DFT results

Pd2CaO4 (I41/a, tetragonal), neutral Ca antisite on the Pd site (CaPd), 28 atoms/cell by r2SCAN -> mean outward shift of the defect site's first shell of neighbours 0.252 Å, largest shift of a host atom 0.313 Å
Ni4Ru (I4/m, tetragonal) by r²SCAN+rVV10 -> density of states within about 0.2 eV of the Fermi level 1.365 states/eV per atom
Co12MoNbTa2 (C2, monoclinic), neutral Ta vacancy (VTa), 32 atoms/cell by HSE06 -> density of states within about 0.4 eV of the Fermi level 0.365 states/eV per atom, spin polarisation near the Fermi level 1.85 %, net spin moment of the cell 26.64 μB, largest spin moment on one atom 1.628 μB
InAuY (P-62m, hexagonal) by PBEsol (remark: doubtful) -> density of states within about 0.2 eV of the Fermi level 0.353 states/eV per atom
ZnFeTa4 (P4/mcc, tetragonal), (101) face, film thickness 5.8 Å by LDA -> density of states within about 0.2 eV of the Fermi level 1.079 states/eV per atom
Y3PdAl3Si2 (P-62m), (10-10) surface, 11.8 Å film by HSE06 -> density of states within about 0.2 eV of the Fermi level 0.190 states/eV per atom
CrMoCN (P3m1), (11-20) surface, 5.6 Å film by PBEsol -> surface energy 3.11 J/m²
Pd2ScLa (P4/mmm, tetragonal), (110) face, film thickness 11.9 Å by HSE06 (remark: doubtful: it includes the strain energy of another functional's geometry) -> surface energy 0.86 J/m²
Zr3Pb2BaO9 (C2, monoclinic) by SevenNet-l3i5 (machine-learned potential) -> formation energy -2.69 eV per atom
V3S2 (I4/mmm) by MS-B86bl -> calculated band gap 0.00 eV
Cu7Ag3 (P4/mmm, tetragonal), (110) face, film thickness 8.0 Å by HSE06 -> density of states within about 0.2 eV of the Fermi level 0.241 states/eV per atom
Al12W (Im-3, cubic), Cd on the W site (CdW), 1 in every 4 substituted by HSE06 (remark: doubtful) -> substitution energy 2.24 eV
PdPtZr2 (Pmn21, orthorhombic) by SevenNet-l3i5 (machine-learned potential) -> shear modulus (Hill average) 25.91 GPa, Young's modulus (Hill average) 73.23 GPa, Poisson's ratio (Hill average) 0.413, longitudinal speed of sound in a polycrystal 4.105 km/s, transverse speed of sound in a polycrystal 1.577 km/s, elastic Debye temperature 198.6 K
Zn4CdMgS6 (Cm, monoclinic) by PBEsol+D3 (remark: doubtful: it includes the strain energy of another functional's geometry) -> energy of mixing from MgZn2S3 and CdZn2S3 in the Cmc21 structure 0.422 meV/atom
Pb6SSe3Te2 (C2/m, monoclinic) by PBEsol -> shear modulus (Hill average) 28.17 GPa, Young's modulus (Hill average) 71.20 GPa, Poisson's ratio (Hill average) 0.264
Cd2MgS3 (P-3m1, trigonal), (10-10) face, film thickness 6.5 Å by HSE06 -> surface energy 0.86 J/m²
Ta4WTe10 (Cm), Bi substituting for Te (site 5 of 10), 1 in 30 by optB88-vdW (remark: doubtful: it includes the strain energy of another functional's geometry) -> substitution energy 1.56 eV
Ni2Hf2Si3 (P21/m, monoclinic) by vdW-DF2 -> density of states within about 0.4 eV of the Fermi level 0.415 states/eV per atom
CuPtCoTi (Pmmm, orthorhombic), Cd on the Cu site (CdCu), 1 in every 8 substituted by vdW-DF3-opt2 -> density of states within about 0.4 eV of the Fermi level 0.580 states/eV per atom
Al2Se5 (C2/m, monoclinic), 2D slab, 4L by r²SCAN+D3(BJ) -> cleavage energy 0.31 J/m²
NiIr3Fe4 (C2/m, monoclinic), Os on the Fe site (OsFe), 1 in every 16 substituted by PBEsol (remark: not the ground state) -> lattice constant a 5.207 Å, lattice constant b 5.205 Å, lattice constant c 7.683 Å, mean distance from the doped site to its 12 nearest neighbours 2.599 Å, change in volume per atom 1.031 %
ScAu4Zn2Al (R-3m), neutral Au-on-Sc antisite, 32-atom cell, from the pure elements by PBEsol -> formation energy 2.08 eV
CuGe2As3 (Cc, monoclinic), Si on the Ge site (SiGe) (site 1 of 2), 1 in every 12 substituted by PET-OMat-S (machine-learned potential) -> substitution energy -0.02 eV
Al6Au2Pd (Immm, orthorhombic), (001) face, film thickness 6.3 Å by r²SCAN+rVV10 -> work function 4.64 eV